[r2SCAN on HSE06 geometries] monoclinic ZrO₂, Sn on the Zr site, charge +1, spin 1/2, about C1 symmetry, nucleus: Zr with 7 O at 2.05 to 2.27 Å, 2.27 Å from the atom with the most spin (remark: the isotropic part lacks core polarization; in a test radical the isotropic part was over 25% off the all-electron value): b(⁹¹Zr) (axial hf coupling, A∥ = a + 2b) = 0.51 MHz